Simulation summary

Eu5Cr2O12 (C2/m) by DFT (r2SCAN) → magnetisation 1.52 T, spin polarisation at Fermi level 100 %
Ag2Sc7Te2 (Imm2) by DFT (r2SCAN) → magnetisation 0.11 T, spin polarisation at Fermi level 16 %